| crystal | symmetry | case | method | remark | work function [eV] |
|---|---|---|---|---|---|
| Ti3CN2 | P4/nmm | (100) surface, 6.0 Å film | HSE12s | - | 3.34 |
| NbW3 (110) | Fm-3m | 4.5 Å slab | r2SCAN | - | 4.46 |
| Hf2ZrNbS8 | Pm | freestanding sheet, 2 layers thick | r2SCAN+rVV10+SOC | - | 5.54 |
| PtNi3Al6 (11-20) | P3m1 | 6.1 Å slab | HISS | - | 4.77 |
| YbCu2Si2 (100) | I4/mmm | 5.9 Å slab | r2SCAN+SOC | doubtful | 4.26 |
| Rh3Sn4 (11-20) | R-3m | 10.2 Å slab | HSE06 | - | 4.41 |
| ScTi2N3 (010) | Immm | 8.6 Å slab | PBEsol | - | 2.65 |
| Sc3RhCo2Ge3 (010) | Amm2 | 11.0 Å slab | r2SCAN | - | 3.68 |
| Cu3Sn2Bi (10-10) | P63/mmc | 7.3 Å slab | PBEsol | - | 4.34 |
| PtNiSi | P4/nmm | (100) surface, 12.4 Å film | HSE06 | - | 4.88 |
| TiVAl2 (110) | P4/mmm | 9.6 Å slab | LDA | - | 4.00 |
| HfTiSi4 (110) | Pmma | 7.6 Å slab | HSE06 | - | 4.23 |
| Rb2PdP2 (100) | Cmcm | 9.7 Å slab | PBEsol | - | 2.43 |
| PtPd2Ag6 | C2/m | (100) surface, 16.9 Å film | HSE06 | - | 4.22 |
| YNi4ZnSn2 | R-3m | (11-20) surface, 4.2 Å film | r2SCAN | - | 4.30 |
| Ta4Mo | - | (001) surface slab, roughly 8 Å in thickness, a {100} face of the cubic parent, outermost tantalum substituted with niobium | PBEsol | - | 3.89 |